Computed values

With PET-OMAD-S (machine-learned potential), we obtain for Cd6TeS2Se3 [No. 8] (remark: without LO-TO splitting) a highest zone-center phonon of 268 cm-1.